Simulation summary

| Formula | Symmetry | Case | Theory | Result |
|---|---|---|---|---|
| Fe2Nb2O7 | C2/m | - | r²SCAN | E_f -2.24 eV atom⁻¹ |
| Zr3O | R-3c | - | HISS | density of states within about 0.4 eV of the Fermi energy 0.299 states/eV per atom |
| bcc tantalum | - | point defect Ni_Ta, 1 out of 32 | MACE-MPA-0 (machine-learned potential) | substitution energy -0.13 eV |
| LaTiIr2Ga | I-4m2 | - | r²SCAN-L | density of states within about 0.2 eV of the Fermi energy 0.832 states/eV per atom |